Calculated properties

## CuBr(110), reaction Cu(NH3)2* + Br* → Cu vacancy + CuBr(NH3)2(g) at a top Cu atom (originally bonded to 3 Br), 1.78 nm² cell
r²SCAN+rVV10 results
remark: not checked against measurements; a state is an ion pair, not a neutral adsorbed molecule; the whole slab distorted, so it may not be the real surface
desorption energy of the etch product: 2.32 eV

## hafnon (hafnium silicate), Y(Hf)-H(i) pair, charge -1, spin 1/2, about C1 symmetry, nucleus: Y with 8 O at 2.22 to 2.41 Å and 1 H at 2.71 Å, part of the defect, 2.71 Å from the atom with the most spin
HSE06 results
remark: this charge is never the stable one; the isotropic part lacks core polarization
isotropic ⁸⁹Y hyperfine coupling a: 2.57 MHz
axial ⁸⁹Y hyperfine coupling b (A∥ = a + 2b): 0.03 MHz

## alpha-quartz silica (space group P3221, #154), Mg(Si)-V(O) pair, spin-polarized, total moment 0 μB at charge state +2 and 1 μB at charge state +1, not the lowest-energy structure but a metastable one at charge state +1
r2SCAN results
remark: it has rearranged away from the named sites; an unsure charge correction; one vibration describes it poorly; from an extrapolated curve; such values missed their lab check
Huang Rhys factor (charge +2, from the geometry of charge +1): 53

## diamond-cubic germanium, Ga(Ge)-N(Ge) pair, at the measured lattice, charge -1, spin 1/2, about C3v symmetry, nucleus: Ge with 4 Ge at 2.45 to 2.46 Å, 9.67 Å from the atom with the most spin, mean of 3 alike
r²SCAN on HSE06 geometries results
remark: the cell is far too small for this state; sensitive to the k-mesh; rough, as it's sensitive to the k-mesh; the isotropic part lacks core polarization
isotropic ⁷³Ge hyperfine coupling a: -6.84 MHz
axial ⁷³Ge hyperfine coupling b (A∥ = a + 2b): -0.17 MHz

## w-aluminum nitride, Si(Al)-Y(Al) pair, defect charge of -1
r2SCAN results
remark: such values missed their lab check, which had only other elements
initial-state Al 2p binding-energy shift from the perfect crystal (one atom 4.0 Å from the defect's centre): -0.62 eV

## C-type yttrium oxide, Ca(Y)-Ge(Y) pair, ground-state structure at each charge state q
r2SCAN results
remark: not checked against measurements
lowest principal value of the elastic dipole (positive if it expands the crystal) (charge 0): -9.7 eV
middle principal value of the elastic dipole (positive if it expands the crystal) (charge 0): -7.8 eV
highest principal value of the elastic dipole (positive if it expands the crystal) (charge 0): -4.3 eV

## zinc-blende cadmium telluride (space group F-43m, #216), I(Te) defect
r²SCAN+rVV10 results
Bader charge of the I atom (defect charge +1): -0.47 e

## Ta4N5 (space group I4/m, #87), Cd impurity, element-rich limits at μi = μi(pure element) or where a vacancy formation energy reaches zero, other compounds neglected
RPBE on r²SCAN geometries results
remark: not checked against measurements; this route is in doubt
equilibrium activation energy of diffusion as an interstitial, from its most stable site (Ta-rich): 4.80 eV
equilibrium activation energy of diffusion as an interstitial, from its most stable site (N-rich): 5.52 eV

## non-crystalline Ga-Zn oxide of metal composition Ga:Zn = 1:2, O atom (bonded to 4 Zn; 3.13 Å from the defect) at an O vacancy (charge 0; the missing O was bonded to 2 Ga and 2 Zn; nearest metals Ga at 1.5 Å, Zn at 1.5 Å, Ga at 1.9 Å, Zn at 2.9 Å and Ga at 3.5 Å)
LAK on r²SCAN geometries results
remark: such values missed their lab check; a learned potential made the glass
quadrupole coupling C_Q of ¹⁷O: -2.53 MHz

## HfO2 (space group Pca21), Rh on Hf's site, with the pure elements as reservoirs
HSE06 results
remark: a hybrid suits this metal reservoir poorly; not checked against measurements
formation energy with Fermi level at valence band top (charge +3): 7.29 eV
formation energy with Fermi level at valence band top (charge +1): 8.82 eV
formation energy with Fermi level at valence band top (charge 0): 9.89 eV
formation energy with Fermi level at valence band top (charge -1): 11.82 eV
formation energy with Fermi level at valence band top (charge -2): 15.48 eV
formation energy with Fermi level at valence band top (charge -3): 19.86 eV

## diffusion of chlorine along the Σ3 (112)[1-10] symmetrical tilt grain boundary in face-centered cubic rhodium
RPBE results
remark: the same calculation in r2SCAN missed its lab check; may depend on the cell's width
migration barrier of the Cl interstitial or interstitialcy (along [11-1]): 2.10 eV

## aqueous cleavage of the Si-N bond of Si(OSi(OH)3)(OH)2-NHSiH3 (a cluster model of nitride with silica on it) by OH⁻ with N(CH3)4⁺, 3 additional explicit water molecules, 1 M preassociated etchant, associative pathway
ωB97M-V/C-PCM//B3LYP-D4 results
remark: this method missed its lab check
Gibbs energy of the reactant complex relative to the separated reactants (25 °C): -47.9 kJ/mol
Gibbs energy of the first transition state relative to the separated reactants (Si-O forms and H transfer, 25 °C): 3.1 kJ/mol
Gibbs energy of the first intermediate relative to the separated reactants (adduct, 25 °C): -20.8 kJ/mol
Gibbs energy of the second transition state relative to the separated reactants (H transfer, 25 °C): 6.5 kJ/mol
Gibbs energy of the second intermediate relative to the separated reactants (adduct, 25 °C): -10.9 kJ/mol
Gibbs energy of the product complex relative to the separated reactants (25 °C): -64.6 kJ/mol

## bare Si0.5Ge0.5(100) slab with surface dimers buckled in a p(2 × 2) pattern, N atom (bonded to 2 C and Hf, and to Si of the surface) of intact adsorbed HfCp(NMe2)3, θ = 0.82 nm⁻²
HSE06 ΔSCF on r²SCAN+rVV10 geometries results
remark: its lab check passed, but had no case like this; one random arrangement of the alloy; partly dissociated, with a bond stretched by over 18%; at best metastable, as a reacted form is lower
core-level N 1s binding energy (from the vacuum level of the adsorbate-free surface, calibrated to one measured line): 404.05 eV

## amorphous In-Ga-Zn oxide (In:Ga:Zn = 1:4:1), O atom (bonded to 2 Ga and 1 Zn; 3.20 Å from the defect) at an O vacancy holding one H (charge -1; as H on metal; the missing O was bonded to 1 In, 1 Ga and 1 Zn; nearest metals Ga at 1.7 Å, In at 2.0 Å, Zn at 2.2 Å, Ga at 3.2 Å and Ga at 3.7 Å)
HSE06 on r²SCAN geometries results
remark: such values missed their lab check; a learned potential made the glass; metals trap two of the electrons, and in HSE06 such forms are almost never as stable as charge +1
quadrupole coupling C_Q of ¹⁷O: 5.91 MHz

## hawleyite (cadmium sulfide), Pt(i) defect, under the most favourable growth conditions for the dopant, Δμ_Pt = -0.14 eV relative to the elemental phase
r²SCAN with HSE06 band edges results
remark: a lower state may be missing; not checked against measurements
formation energy with Fermi level at valence band top (charge +2): 0.59 eV
formation energy with Fermi level at valence band top (charge +1): 0.94 eV
formation energy with Fermi level at valence band top (charge 0): 1.84 eV
formation energy with Fermi level in mid gap: 1.84 eV

## rutile titanium dioxide (space group P42/mnm, #136), Pd(Ti) defect, +1 charge state, S = 1/2, symmetry close to C1
PBEsol on HSE06 geometries results
remark: a lower, rearranged state exists
net spin on all the O atoms: 0.95 electrons
net spin on all the Pd atoms: 0.13 electrons
net spin on all the Ti atoms: -0.08 electrons